Computed values

Si2Cl6 on H-terminated Si(110), all top-layer Si dangling bonds capped by H, coverage 0.80 per nm², intact / HSE06-D3//r2SCAN+rVV10 (remark: not checked against measurements) / binding energy to the surface (negative if bound) -0.55 eV
amorphous oxide with a metal composition of In:Ga:Zn = 5:1:6, Zn atom (bonded to 5 O at 2.02 to 2.24 Å), defect-free, quenched sample 2 / LAK on r2SCAN geometries (remark: such values missed their lab check; a learned potential made the glass) / ⁶⁷Zn NQCC (C_Q) 17.5 MHz
α-Al2O3, complex of the oxygen vacancy and a substitutional carbon impurity at the oxygen site (VO–CO), in its lowest form at each charge / DD-r2SCAN (remark: its two charges lie on unlike sites or axes; not checked against measurements) / transition level ε(2+/1+) measured from the VBM 3.80 eV / rate of change with pressure of ET − EV for the (+2/+1) level 21 meV/GPa / rate of change with pressure of EC − ET for the (+2/+1) level 30 meV/GPa
amorphous oxide with a metal composition of In:Ga:Zn = 4:1:1, In atom (bonded to 6 O at 2.12 to 2.33 Å), defect-free, quenched sample 3 / HSE06 on r2SCAN geometries (remark: such values missed their lab check, which had only other elements; a learned potential made the glass) / C_Q (e²qQ/h) of ¹¹⁵In 126 MHz
amorphous InGaZnO4 of low density (5.53 g/cm³), O atom (bonded to 1 In, 1 Ga and 1 Zn at 1.83 to 2.06 Å), defect-free, quenched sample 3 / r2SCAN with semicore states (remark: such values missed their lab check; a learned potential made the glass) / electric quadrupole coupling constant C_Q of the O-17 nucleus 5.46 MHz
excess Ru atom in BPSG with B:P:Si = 3:2:14, charge +1, mean over cells / r²SCAN (remark: the glass is a bond-switching model) / Bader charge of ruthenium (Ru) at the saddle point of the diffusion hop 0.82 e / net spin moment at the migration saddle point 3 Bohr magnetons / distance from Ru to its nearest atom at the transition state of migration 2.29 Å / strain energy of the glass at the transition state of migration 0.50 eV
pristine Ru(0001), reaction [C6H15O3Si]* + Ru(PhEt)(Et-chd) → [C6H15O3Si]Ru(PhEt)* + Et-chd (Ru(PhEt)(Et-chd) = (1-ethyl-1,4-cyclohexadiene)(ethylbenzene)ruthenium) at a full inhibitor layer of trimethoxy(propyl)silane (bound by Si(nPr)(OMe)3 → SiC6H15O3* + ½ H2; 1.9 per nm²), 1.57 nm² cell, gas at 10 Pa / transition-state theory on r2SCAN+rVV10 (remark: not checked against measurements; from a constrained structure, not a true saddle; the products lie above the transition state; with estimated vibrations) / Arrhenius activation energy at 250 °C, relative to the adsorbed state 2.43 eV / lg(A/s⁻¹) for the forward reaction of the adsorbed reactant, T = 250 °C 15.0 / log10 of the first-order rate constant for reaction of the adsorbed species, in s⁻¹, at 250 °C -8.4 / log10 of the reactive uptake coefficient at 250 °C -23.6
gaseous SiHMe, name: hydrido(methyl)silicon / ωB97M-V//ωB97X-D3(BJ) / Si 3p component of the MO hosting the attached electron after geometry relaxation of the anion 96 % / √⟨r²⟩ of the excess-electron orbital at the anion's equilibrium structure 2.1 Å
amorphous oxide with a metal composition of In:Ga:Zn = 1:1:2, O atom (bonded to 1 Ga and 2 Zn; 3.91 Å from the defect) at interstitial H (charge +1; as a hydroxyl; nearest metals In at 2.5 Å, In at 2.6 Å, Zn at 2.7 Å, In at 2.8 Å and Zn at 2.8 Å) / r²SCAN (remark: such values missed their lab check; a learned potential made the glass) / electric quadrupole coupling constant C_Q of the O-17 nucleus 4.66 MHz / EFG tensor asymmetry 0.80
gaseous [Au(iPr-fmd)]2, iPr-fmd: N,N'-diisopropylformamidinato / PBE0-D3(BJ) / magnitude of the dipole moment 0.01 D / energy of the highest-lying occupied molecular orbital -5.31 eV / computed H-L gap 5.02 eV / zero-point energy (ZPE) 1144.6 kJ/mol / S° at T = 298 K 712 J/(mol K) / harmonic frequency of the mode with the highest IR intensity 1684 1/cm
transformation of Si(OH)2(CH3)(OSiH3) + H2SO4 into Si(OH)2(CH3)(OS(O)2(OH)) + SiH3(OH) with H2O as the solvent, undissociated molecules at 1 mol/L in pure water, no explicit solvent / ωB97M-V/SMD//B3LYP-D4 (remark: checked against only a few measurements) / ΔG_rxn at 25 °C 9.0 kJ/mol / electronic reaction energy 5.0 kJ/mol
cubic Cu (Fm-3m), Ru-S complex formed by replacing two Cu atoms with one Ru and one S, 108-site supercell, 3.80 Å apart, on lattice sites 3.57 Å apart, sharing 4 host neighbours / RPBE on rescaled r2SCAN geometries (remark: the same calculation in r2SCAN missed its lab check on indium's pairs in Cu and Ag) / binding energy (positive for attraction) -0.055 eV
F on O's site in amorphous In-Ga oxide (In:Ga = 2:1), at an O site originally bonded to Ga at 1.90 Å, In at 2.03 Å, In at 2.18 Å, Fermi level at the conduction band minimum, against ½F2 and ½O2 / HISS (remark: a learned potential made the glass; not checked against measurements; one site in one model) / energy of formation for charge state +1 -1.08 eV
Cl on S's site with added H near the interface of amorphous HfO2 on monolayer MoS2, 1.3 Å into the monolayer MoS2 from interface 1 / r2SCAN+rVV10 (remark: one site in one model; one charge is only metastable; the same calculation in HSE06 missed its lab check) / thermodynamic charge transition level ε(0/-1) relative to the valence band maximum of monolayer MoS2 1.93 eV / thermodynamic charge transition level ε(-1/-2) relative to the valence band maximum of monolayer MoS2 2.13 eV
an isolated pair of neutral Be and Au atoms, lowest electronic state found, spin-unrestricted / scalar-relativistic r2SCAN / ⟨S^2⟩ at 0.45 Å separation 0.76 / ⟨S^2⟩ at 0.5 Å separation 0.76 / ⟨S^2⟩ at 0.6 Å separation 0.76 / ⟨S^2⟩ at 0.7 Å separation 0.76 / ⟨S^2⟩ at 0.8 Å separation 0.75 / ⟨S^2⟩ at 0.9 Å separation 0.75
Q³ α-cristobalite SiO2(101) surface (4.9 SiOH nm⁻²), band of the bend of OH bonded to Si (mixed with the Si-O stretch of OH bonded to Si; the higher in wavenumber of 2 such; 4 modes per cell) at the reacting site after the step Hf-O-H* + HfCl4 → Hf-O-HfCl3* + HCl (earlier: HfCl4 binds at O-H and loses Cl as HCl, then H2O replaces the grafted group's Cl with OH, releasing HCl (three times)), 1.6 nm² cell / r2SCAN+rVV10 (remark: not checked against measurements; the product may have lower forms) / IR intensity per cell from the dynamic dipole normal to the surface 160 km/mol
gallium zinc oxide (amorphous, 1 Ga per 2 Zn), Ga atom (neighbours O at 1.86, 1.89, 2.01 and 2.07 Å; nearest metal Zn at 2.84 Å; 1.97 Å from the defect) with the most spin in its sphere at an O vacancy (charge +1; the missing O was bonded to 1 Ga and 3 Zn; nearest metals Ga at 2.0 Å, Zn at 2.1 Å, Zn at 2.3 Å, Zn at 2.4 Å and Zn at 3.5 Å) / HSE06 on r2SCAN geometries (remark: not checked against measurements; a learned potential made the glass; this method's Ga and In couplings were 30 to 70% too small in two measured radicals; the isotropic part lacks core polarization; this form is never the stable one in HSE06) / isotropic ⁶⁹Ga hyperfine interaction A_iso 1554 MHz / smallest-magnitude principal value of the ⁶⁹Ga hyperfine tensor 1508 MHz / intermediate-magnitude principal value of the ⁶⁹Ga hyperfine tensor 1510 MHz / largest-magnitude principal value of the ⁶⁹Ga hyperfine tensor 1644 MHz
amorphous oxide with a metal composition of In:Ga:Zn = 1:3:2, Ga atom (bonded to 6 O at 1.99 to 2.20 Å), defect-free, quenched sample 5 / r²SCAN (remark: such values missed their lab check; a learned potential made the glass) / C_Q(⁷¹Ga) 9.4 MHz / EFG tensor asymmetry 0.51
interstitial H in the Rh(111) subsurface, the most weakly bound atom of an adsorbed layer of 10.6 H atoms/nm² (6 per cell), with the others left on the surface, most stable site up to 2.15 Å deep / BEEF-vdW on rescaled rev-vdW-DF2 geometries (remark: the same calculation in rev-vdW-DF2 missed its lab check on pure metals) / energy referenced to hydrogen adsorbed on the surface 0.62 eV
hydroxylated (-111) surface of monoclinic HfO2 with 2.3 terminal OH/nm² and 2.3 bridging OH/nm², band of the C-C stretch of CH3 bonded to C (mixed with the skeletal bend at Zn bonded to C and two O; one mode per cell) at the reacting site after the step O-H* + ZnEt2 → O-ZnEt* + C2H6, 1.3 nm² cell / rev-vdW-DF2 (remark: the product may have lower forms) / average bond length for the stretching mode 1.538 Å
amorphous oxide with a metal composition of In:Ga:Zn = 2:2:1, Ga atom (bonded to 4 O; 2.34 Å from the defect) at interstitial H (charge -1; as a hydroxyl; nearest metals Ga at 2.3 Å, In at 2.7 Å, Ga at 2.9 Å, In at 2.9 Å and Ga at 2.9 Å) / r²SCAN (remark: not checked against measurements; a learned potential made the glass; metals trap two of the electrons, and in HSE06 such forms are almost never as stable as charge +1; without the cell's charged background, about 0.2 eV higher per unit of positive charge; with the core hole its sign may differ) / initial-state Ga 1s core-level binding energy shift relative to the Ga average in the defect-free film 0.24 eV / initial-state ΔBE(Ga 1s) vs. the same atom without the defect 0.12 eV
SiI2N(C(CH3)(NCH3))(CH3) adsorbed on Co/Si-terminated CoSi(100) / rev-vdW-DF2 / shortest N–Co bond length between adsorbate and surface 1.94 Å / shortest N–Si bond length between adsorbate and surface 2.12 Å / shortest Si–Co bond length between adsorbate and surface 2.20 Å / minimum Si-Si bond length between adsorbate and surface 2.64 Å / shortest I–Co bond length between adsorbate and surface 2.67 Å / longest intra-adsorbate C-N bond length 1.49 Å
dissociation of adsorbed SiClF3 into adsorbed SiF3 and Cl on the Ni/Si-terminated NiSi(111) surface / RPBE//rev-vdW-DF2 (remark: the reactant is unbound in this method, so this means little) / activation energy (Ea) relative to the adsorbed reactant state 0.70 eV
gaseous PtCl, name: platinum monochloride / ωB97M-V//ωB97X-D3(BJ) / energy change on structural relaxation of the cation after vertical ionization -0.07 eV / ΔE for anion relaxation from the neutral equilibrium structure 0.00 eV